Simulation summary

HISS predicts that oxygen-vacancy–nitrogen complex near the interface of an amorphous Al₂O₃ film on amorphous InGa₃Zn₂O₈ (0.4 Å into the amorphous Al2O3 from interface 2) (remark: one site in one model; includes a wider rearrangement of the stack; a lower structure may be missing; an unsure charge correction; not checked against measurements) has a binding energy (positive if bound) relative to a free N atom (Fermi level at the VBM of amorphous InGa3Zn2O8) of 7.70 eV and a binding energy (positive if bound) relative to a free N atom (Fermi level at mid-gap of amorphous InGa3Zn2O8) of 3.89 eV.
HSE06 gives Cl on O's site in amorphous In-Ga-Zn oxide (In:Ga:Zn = 1:4:1) (at an O site originally bonded to Ga at 1.82 Å, Zn at 1.96 Å, In at 2.08 Å) (remark: a learned potential made the glass; not checked against measurements; one site in one model; includes a lasting rearrangement of the glass) a transition level below conduction band (+1/-1) of -0.44 eV.
optB88-vdW//rev-vdW-DF2 predicts that the decomposition of chemisorbed or physisorbed CH₃CH(CH₃)NCHCHNC(CH₃)CH₃ to surface-bound CH₃CH(CH₃)NCHCHNC(CH₂)CH₃ and H on Ni/Si-terminated NiSi(111) (remark: the same calculation in rev-vdW-DF2 missed its lab check; the surface itself rearranges) has an activation barrier from the adsorbed reactant of 0.81 eV.
PBE0-D3(BJ) predicts that the gas-phase reaction SiMe3(NEt2) + HF → SiMe2F(NEt2) + CH4 has a reaction enthalpy at 298 K of -154.0 kJ/mol and a reaction entropy at 298 K and 1 bar of -3 J/(mol K).
PBEsol ΔSCF on HSE06 geometries gives a Ga atom (bonded to 3 O at 1.80 to 1.82 Å and 1 F at 1.88 Å; bonded to the added F; 3.3 Å into the amorphous InGaZnO4 from the interface) at an O vacancy with added F (charge +1; 2.6 Å into the amorphous InGaZnO4 from the interface) in a stack of amorphous HfO2 on amorphous InGaZnO4 (remark: atoms' shifts narrowly missed their lab check; one small model of the interface; includes a wider rearrangement of the stack) a core-level Ga 2p binding-energy shift (relative to the mean line inside the amorphous InGaZnO4 without the defect) of 0.71 eV, an initial-state part of the Ga 2p shift (relative to the mean line inside the amorphous InGaZnO4 without the defect) of 0.59 eV and a final-state (screening) part of the Ga 2p shift (relative to the mean line inside the amorphous InGaZnO4 without the defect) of 0.12 eV.
rev-vdW-DF2 predicts that the dissociation of Rh(hfac)(CO)₂* into Rh(CO)₂* and hfac* on Rh(111) (hfac: hexafluoroacetylacetonate) has a Rh-O distance in the transition state (breaking bond) of 2.37 Å, a magnitude of the transition state's imaginary frequency (rigid slab) of 34 cm-1, a net Bader charge on the adsorbate in the transition state of -1.22 e and a zero-point correction to the forward barrier of -0.04 eV.
a collision-limit estimate on ωB97M(2)//PBE0-D3(BJ) predicts that the gas-phase reaction [GaCl2I]2 → 2 GaCl2I (remark: not checked against measurements) has a log10 of an upper bound on the high-pressure rate constant in s⁻¹ (200 °C) of 8.9, a log10 of an upper bound on the high-pressure rate constant in s⁻¹ (300 °C) of 10.7 and a log10 of an upper bound on the high-pressure rate constant in s⁻¹ (400 °C) of 12.0.
r2SCAN+rVV10 gives an N atom (in a molecule with no bond to the surface; bonded to 2 H and C; accepting an H bond from O, donating an H bond to O) of intact adsorbed BuNH2 on amorphous SiO₂ bearing 4.1 OH groups per square nanometer (coverage 0.69 per nm²) (remark: one small patch, and a learned potential made the glass; the surface is metastable, as it has a lower form) a bond length N-H of 1.02 Å, a bond length N-C of 1.48 Å, a hydrogen-bond length from H to its acceptor (accepted from O) of 1.42 Å, a hydrogen-bond length from H to its acceptor (donated to O) of 2.00 Å and a height above the adsorbate-free surface's top heavy atom of -0.5 Å.
BEEF-vdW on rescaled rev-vdW-DF2 geometries gives C diffusing outward at the Ir(111) surface (1.7 C atoms/nm², from its most stable site up to 2.15 Å deep to that on the surface) an overall barrier (without zero-point energy) of 0.34 eV.
r²SCAN gives interstitial H in 4H-SiC in P63mc (4H polytype, charge -1, C3v symmetry, local vibrational mode: the 2nd highest of 2, 2-fold degenerate) a harmonic wavenumber of 1463 cm-1, a harmonic wavenumber (96-site cell, one k-point) of 1453 cm-1 and a harmonic wavenumber (D in place of the defect's H) of 1079 cm-1.
ωB97M-V/SMD//B3LYP-D4 gives the intermediate in the aqueous cleavage of the B-O bond of [B(OH)F2-OSiH3]⁻ (a cluster model of borosilicate glass) by acid hydrolysis with H3O⁺ (3 further explicit waters, etchant at 1 mol/L, dissociative path; at this point: with the bond broken and nothing in its place) a B-O Wiberg bond order (bond to the leaving group) of 0.08, an intrinsic atomic orbital charge on the central B of 1.10 e and an intrinsic atomic orbital charge on the leaving O of -0.87 e.
ωB97M-V/SMD//B3LYP-D4 with no outer waters predicts that the aqueous equilibrium [Zn(H2O)6]²⁺ + C7H6N2 ⇌ [Zn(C7H6N2)(H2O)5]²⁺ + H2O (ligand, in any protonation state: benzimidazole) (remark: this method missed its lab check; the method's mean absolute error on like measurements is 8.1 log units) has a log10 of the binding constant at 25 °C of 2.3 and a standard Gibbs energy of reaction at 25 °C of -13.0 kJ/mol.